Calculated properties

Calculations on N substituting for O in α-aluminum(III) oxide (space group R-3c) (total magnetic moment 1 μB for q = +2 and 0 μB for q = +1) with DD-r2SCAN (remark: the spin is unsure; from an extrapolated curve; such barriers missed their lab check, and real ones can be far lower) yield a height of the crossing point above the initial-state minimum in the configuration coordinate diagram, hole capture at q = +1 of 0.02 eV.
Calculations on Si substituting for Hf in ferroelectric orthorhombic hafnium(IV) oxide (net spin moment: 0 μB for charge 0, 1 μB for charge -1, metastable defect configuration for charge 0) with DFT (r2SCAN) (remark: such barriers missed their lab check, and real ones can be far lower) yield a height of the crossing point above the initial-state minimum in the configuration coordinate diagram, hole capture at q = -1 of 1.93 eV.
With hybrid DFT (HSE06), we obtain for Fe substituting for Hf in ordered Hf₀.₅Zr₀.₅O₂ (space group Pc) (total magnetic moment 5 μB for q = +1 and 6 μB for q = 0) (remark: the same atoms are lower as another defect; the spin is unsure; such barriers missed their lab check, and real ones can be far lower) a classical activation energy for electron capture at charge +1, from the CC diagram of 2.17 eV.
Calculations on a complex of Mn substituting for Ga and Ge substituting for Ga in gallium mononitride (total magnetic moment 4 μB for q = +1 and 5 μB for q = 0) with DFT (r2SCAN) (remark: from an extrapolated curve; such barriers missed their lab check, and real ones can be far lower) yield a height of the crossing point above the initial-state minimum in the configuration coordinate diagram, hole capture at q = 0 of 0.10 eV.
Calculations on Fe substituting for Si in 4H-carborundum (at the h site of Si, total magnetic moment 3 μ_B for q = +1 and 4 μ_B for q = 0) with DD-r2SCAN (remark: the spin is unsure; from an extrapolated curve; such barriers missed their lab check, and real ones can be far lower) yield a height of the crossing point above the initial-state minimum in the configuration coordinate diagram, hole capture at q = 0 of 0.11 eV.
With HISS, we obtain for a complex of a N-site vacancy and Ge substituting for Al in aluminium nitride (total magnetic moment 0 μB for q = -2 and 1 μB for q = -3) (remark: such barriers missed their lab check, and real ones can be far lower) a classical activation energy for electron capture at charge -2, from the CC diagram of 0.01 eV and a Marcus-theory energy barrier to electron capture, initial charge -2 of 0.04 eV.
With HISS, we obtain for Tc substituting for Zr in monoclinic zirconium(IV) oxide (total magnetic moment 3 μB for q = 0 and 2 μB for q = -1) (remark: such barriers missed their lab check, and real ones can be far lower) a classical activation energy for electron capture at charge 0, from the CC diagram of 0.23 eV and a Marcus-theory energy barrier to electron capture, initial charge 0 of 0.20 eV.
Calculations on a complex of an O-site vacancy and Zr substituting for Ga in beta-gallium sesquioxide (mean bond lengths 2.00 Å to the 6 O neighbours of the Ga site and 1.87 Å to the 3 Ga neighbours of the O site, net magnetization 1 μB at charge +2 and 0 μB at charge +1, metastable configuration of charge +2) with hybrid DFT (HSE06) (remark: one charge is never the lowest (negative U); the pair isn't bound at some charges; the host also self-traps holes; such barriers missed their lab check, and real ones can be far lower) yield a height of the crossing point above the initial-state minimum in the configuration coordinate diagram, hole capture at q = +1 of 0.02 eV and an E_b (Marcus), hole capture, q = +1 of 0.00 eV.
Calculations on a complex of an interstitial Li atom and a substitutional Pt dopant in elemental silicon (total magnetic moment 1 μB for q = 0 and 2 μB for q = -1) with DD-r2SCAN (remark: the spin is unsure; such barriers missed their lab check, and real ones can be far lower) yield a classical activation energy for electron capture at charge 0, from the CC diagram of 0.09 eV, a Marcus-theory energy barrier to electron capture, initial charge 0 of 0.09 eV and an E_b (Marcus), hole capture, q = -1 of 1.49 eV.